{"compound": "Al_Ga near the a-SiO2/a-InGaZnO4 interface", "system": "depth in a-InGaZnO4 = 0.3 Å, relative to interface 1", "method": "HSE06", "remark": "one site in one model; shallow levels aren't counted", "q for E_VBM ≤ EF ≤ E_CBM in a-InGaZnO4 [e]": 0.00}